Compound & Space group & Case & Functional & Hole eff. mass (directional harmonic avg.) [m_e] \\
\hline
germanium monoxide & Pca2_1, orthorhombic & sheet, number of layers: 2 & r2SCAN+rVV10 & 3.095 \\
lutetium oxybromide & R-3m, rhombohedral & - & rVV10 & 1.666 \\